formula & symmetry & case & theory & minimum MLIP antisite pair formation energy (cells relaxed with the MLIP, not with DFT) [eV] & MLIP energy of the most stable alternative ordering relative to the crystal (smallest cells, or any cell if clearly below the crystal, relaxed with the MLIP but not DFT) [meV atom⁻¹] \\
\hline
NaLi2Sb & Fm-3m & pair: Li Na & a learned potential & 0.42 & 119 \\
MgSb2Te4 & R-3m & pair: Mg Sb & a learned potential & -0.07 & -6 \\
Mg2HgZn2Se5 & I-4m2 & pair: Hg Zn & a learned potential & -0.05 & -4 \\
hexagonal TmCuAl & P$\bar{6}$2m, No. 189 & pair: Al Cu & a learned potential & 0.69 & 72 \\
HfTiC & C2/m & pair: Hf Ti & a learned potential & -0.21 & -28 \\
monoclinic Li$_5$GaGe$_2$O$_8$ & Pc, No. 7 & pair: Ga Li & a learned potential & 0.08 & -14 \\
Ag2BeGeSe4 & I-4 & pair: Be Ge & a learned potential & 1.08 & 18 \\
rhombohedral BiInTe$_2$ & R$\bar{3}$m, No. 166 & pair: Bi In & a learned potential & 0.15 & 2 \\